First-principles data

| crystal | space group | functional | result | experiment |
|---|---|---|---|---|
| Ag4Ba2Ge3In | P-4m2 | r2SCAN | bulk modulus 60 GPa | - |
| Ni | Fm-3m | PBEsol | density 9.393 g/cm³; mean distance to the nearest neighbour 2.448 Å; lattice constant a 3.462 Å; mean distance from the Ni site to its 12 nearest neighbours 2.448 Å | density 8.9 g/cm³ (fibre), a = 3.52 Å |